{"compound": "monoclinic Na₃Fr₂H₅", "space_group": "#12", "method": "r2SCAN", "energy above the convex hull [meV/atom]": 37, "ρ_calc [g cm⁻³]": 3.83, "energy of formation including the spin-orbit interaction [eV per atom]": -0.213}
{"compound": "Y8RhGa3", "space_group": "P63mc", "method": "r2SCAN", "average net Bader charge per Y atom [e]": 1.33, "average net Bader charge per Rh atom [e]": -3.34, "average net Bader charge per Ga atom [e]": -2.44}
{"compound": "ZrRhCu", "space_group": "Imm2", "method": "r2SCAN", "zirconium electric field gradient (Vzz) [×10²¹ V/m²]": 3.19, "η of the EFG at Zr": 0.71, "magnitude of CQ(Zr) [MHz]": 13.6, "highest zero-field quadrupole resonance frequency of the Zr nuclei [MHz]": 3.77, "rhodium electric field gradient (Vzz) [×10²¹ V/m²]": -11.4, "η of the EFG at Rh": 0.32}
{"compound": "tetragonal In₃ZrSc₄", "space_group": "#139", "method": "r2SCAN", "E_form [eV per atom]": -0.4}
{"compound": "tetragonal PtYAsO", "space_group": "#129", "method": "r2SCAN", "perceptual lightness L*": 52, "colour parameter a*": 1, "CIE b*": -21, "colour coordinate C* (CIELAB)": 21}
{"compound": "PbU3O8", "space_group": "P-1", "method": "r2SCAN+U shifted to the HSE06 gap", "refractive index at 589 nm approximately along c*": 2.56, "index of refraction at 16° to the a-axis for a wavelength of 589 nm": 2.64, "refractive index for 589 nm light polarised at an angle of 16° to the b-axis": 2.97}
{"compound": "NaCu3Ru4O12", "space_group": "Im-3", "method": "r2SCAN+U", "spontaneous magnetization [T]": 0.35, "degree of spin polarisation at the Fermi energy [%]": -100}
{"compound": "hexagonal Eu₄OI₆", "space_group": "#186", "method": "r2SCAN+rVV10", "absolute local spin moment on Eu including SOC [μ_B]": 6.69, "total spin moment (SOC included) [μB per formula unit]": 27.92}